Computed values

formula, case, functional, remark, equilibrium charge state for EF = E_VBM of a-InGaZnO4 [e], "equilibrium defect charge in the n-type limit, EF = EC of amorphous InGaZnO4 [e]"
an O vacancy with 2 N in place of 2 O beside it near the interface of amorphous SiO2 on amorphous InGaZnO4, 1.2 Å into the amorphous InGaZnO4 from interface 2, HISS, one site in one model; shallow levels aren't counted, 1, -2